Computed values

crystal; space group; method; mass density [g cm⁻³]; N(E_F) [per eV per atom]
Co3ZnH; Pm-3m; PBEsol; 8.83; 1.35